{"compound": "Ag1 Al3 Ba2 Tl4", "space_group": "P-4m2", "method": "PET-OMat-S (machine-learned potential)", "elastic constant C44 [GPa]": 12.56, "Poisson's ratio (Hill average)": 0.336, "longitudinal speed of sound in a polycrystal [km/s]": 2.679, "transverse speed of sound in a polycrystal [km/s]": 1.332, "elastic Debye temperature [K]": 145.6}
{"compound": "Ag1 Co6 Ni1", "space_group": "P4/mmm", "method": "EAM (force field)", "elastic constant C44 [GPa]": 87.45, "Poisson's ratio (Hill average)": 0.347, "longitudinal speed of sound in a polycrystal [km/s]": 5.107, "transverse speed of sound in a polycrystal [km/s]": 2.473, "elastic Debye temperature [K]": 361.5}
{"compound": "Fe6Sc2N", "space_group": "P4/mmm", "method": "PET-OMat-S (machine-learned potential)", "elastic constant C44 [GPa]": 56.07, "Poisson's ratio (Hill average)": 0.314, "longitudinal speed of sound in a polycrystal [km/s]": 5.437, "transverse speed of sound in a polycrystal [km/s]": 2.830, "elastic Debye temperature [K]": 409.7}
{"compound": "Ag1 S2 Sc1", "space_group": "P3m1", "method": "MACE-MPA-0 (machine-learned potential)", "elastic constant C44 [GPa]": 13.69, "Poisson's ratio (Hill average)": 0.361, "longitudinal speed of sound in a polycrystal [km/s]": 4.769, "transverse speed of sound in a polycrystal [km/s]": 2.225, "elastic Debye temperature [K]": 269.2}
{"compound": "Al1 Co1 Ru1", "space_group": "P3m1", "system": "on the lattice of CoAgAl", "method": "DFT (r2SCAN)", "remark": "doubtful", "elastic constant C44 [GPa]": 62.46, "Poisson's ratio (Hill average)": 0.232, "longitudinal speed of sound in a polycrystal [km/s]": 5.413, "transverse speed of sound in a polycrystal [km/s]": 3.198, "elastic Debye temperature [K]": 432.4}
{"compound": "Mo5 Ta3", "space_group": "R32", "method": "EAM (force field)", "elastic constant C44 [GPa]": 104.3, "Poisson's ratio (Hill average)": 0.325, "longitudinal speed of sound in a polycrystal [km/s]": 5.102, "transverse speed of sound in a polycrystal [km/s]": 2.599, "elastic Debye temperature [K]": 336.3}
{"compound": "Au1 Fe2 Ni4 Pd1", "space_group": "P4/mmm", "method": "DFT (PBEsol)", "elastic constant C44 [GPa]": 128.3, "Poisson's ratio (Hill average)": 0.310, "longitudinal speed of sound in a polycrystal [km/s]": 5.429, "transverse speed of sound in a polycrystal [km/s]": 2.848, "elastic Debye temperature [K]": 413.1}
{"compound": "Cu1 Nb8", "space_group": "I4/mmm", "method": "SevenNet-0 (machine-learned potential)", "elastic constant C44 [GPa]": 12.11, "Poisson's ratio (Hill average)": 0.454, "longitudinal speed of sound in a polycrystal [km/s]": 4.662, "transverse speed of sound in a polycrystal [km/s]": 1.357, "elastic Debye temperature [K]": 176.6}
{"compound": "Cd1 Mo1 N2", "space_group": "P6₃mc", "method": "PET-OMAD-S (machine-learned potential)", "elastic constant C44 [GPa]": 58.00, "Poisson's ratio (Hill average)": 0.299, "longitudinal speed of sound in a polycrystal [km/s]": 6.347, "transverse speed of sound in a polycrystal [km/s]": 3.398, "elastic Debye temperature [K]": 498.2}
{"compound": "Fe1 P2 Ta6", "space_group": "P-62m", "method": "MACE-MPA-0 (machine-learned potential)", "elastic constant C44 [GPa]": 91.35, "Poisson's ratio (Hill average)": 0.354, "longitudinal speed of sound in a polycrystal [km/s]": 4.843, "transverse speed of sound in a polycrystal [km/s]": 2.303, "elastic Debye temperature [K]": 309.6}
{"compound": "Cd2 Hg2 Mg1 Se5", "space_group": "R3m", "method": "PET-OMat-S+D3(BJ) (machine-learned potential)", "elastic constant C44 [GPa]": 12.08, "Poisson's ratio (Hill average)": 0.369, "longitudinal speed of sound in a polycrystal [km/s]": 3.302, "transverse speed of sound in a polycrystal [km/s]": 1.507, "elastic Debye temperature [K]": 165.6}
{"compound": "Au2 Ga2 Y1", "space_group": "P4/nmm", "method": "SevenNet-0 (machine-learned potential)", "elastic constant C44 [GPa]": 9.92, "Poisson's ratio (Hill average)": 0.464}